Calculated properties

We ran GGA-PBE on Sr₃Hf₃Al₁₆ in No. 12 (-3% biaxial strain in the (001) plane) and found that its computed VBM–CBM gap is 0.00 eV. When Ga₂AlP₂As in No. 156 is calculated with PBEsol+SOC, the computed VBM–CBM gap is 1.06 eV. We ran GW (G0W0@PBE) on 3R-CuAlO₂ and found that its computed VBM–CBM gap is 3.18 eV. Measurements on BP (F-43m) find a band gap of 2.0 eV (adamantine, 300 K). We ran GW (G0W0@PBE) on cubic BP and found that its computed VBM–CBM gap is 1.92 eV.